DFT results

Ca8Sb5Te in I-4 by TM -> DOS near E_F (about ±0.4 eV) 0.486 states/eV per atom
CaP2Pd4 in P4_2/mnm, tetragonal, scandium on the calcium site (ScCa), substituted fraction x = 1/4 by N12 -> substitution energy E_sub -0.16 eV
Nb3Se4 in P6_3/m, hexagonal, phosphorus on the selenium site (PSe) (6-fold site), substituted fraction x = 1/24 by r²SCAN -> lattice parameter a 10.06 Å, lattice parameter c 3.481 Å, mean dopant–neighbour distance over the 6 closest atoms 2.616 Å, relative change in volume per atom -0.996 %
BaPdNiGa in R3m by GGA-PBEsol -> elastic-constant Debye temperature T_D 215.4 K
Al8Ni in I4/mmm, tetragonal, tin on the aluminum site (SnAl) (next to 11 Al and 1 Ni), substituted fraction x = 1/24 by r²SCAN (remark: doubtful) -> substitution energy E_sub 1.08 eV
GePt4Si3Ta4 in Cm, monoclinic by MACE-MPA-0 (machine-learned potential) -> transverse wave speed c_T in a polycrystalline solid 1.842 km s⁻¹, elastic-constant Debye temperature T_D 245.3 K
PdPt2Ta in Pmmn, orthorhombic, zirconium on the tantalum site (ZrTa), substituted fraction x = 1/8 by HSE06 -> DOS near E_F (about ±0.4 eV) 0.345 states/eV per atom
Fe2MnSi in Fm-3m, cubic, tin on the iron site (SnFe), substituted fraction x = 1/16 by SevenNet-0 (machine-learned potential) -> substitution energy E_sub 3.11 eV